{"formula": "TiSi2", "sg": "Fddd, orthorhombic", "case": "Co diffusion by exchange with a vacancy, starting from Co_Si + V_Si, lowest-energy pair with Co moved to the Ti site, axes a < b < c", "xc": "optB86b-vdW on r2SCAN geometries", "remark": "not checked against measurements; the host rearranges differently round the pair and the lone vacancy", "binding energy of the solute–vacancy pair (positive values mean binding) [eV]": 0.79}
{"formula": "WC", "sg": "P-6m2", "case": "Ga migration by the vacancy mechanism, on W's site, paired with a vacancy of W", "xc": "optB86b-vdW on r2SCAN geometries", "remark": "not checked against measurements", "binding energy of the solute–vacancy pair (positive values mean binding) [eV]": 0.66}